We ran r²SCAN on TiAg5Hg (space group Pmma, #51) and found that its volume is 18 A^3/atom.
We ran r²SCAN on Ba2OsC2 (space group Fmmm, #69) and found that its volume is 23 A^3/atom.
We ran r2SCAN+U on Ba2NiPdO5 (space group C2/c, #15) and found that its maximum on-site magnetic moment is 0.85 Bohr magnetons, its net magnetization is 0.00 T and its energy of the lowest non-ferromagnetic order relative to the ferromagnetic state is -18 meV per magnetic atom.
We ran r2SCAN+rVV10 on IrSF (space group C2/m, #12) and found that its formation energy per atom is -1.0 eV per atom.
We ran r2SCAN+U+rVV10 on MgGeTeO6 (space group P312, #149) and found that its density is 5.53 g/cc.
We ran r2SCANh on KMnTe2 (space group I-4m2) and found that its formation energy per atom is -0.8 eV per atom.
When BaTi5GaN2 (space group Cmcm) is calculated with r²SCAN, the maximum on-site magnetic moment is 0.55 Bohr magnetons, the absolute DOS spin polarization at EF is 2 % and the energy of the lowest non-ferromagnetic order relative to the ferromagnetic state is -49 meV per magnetic atom.
We ran r²SCAN on LaGaO3 (space group R-3, #148) (spin polarization neglected) and found that its formation energy per atom is -2.7 eV per atom.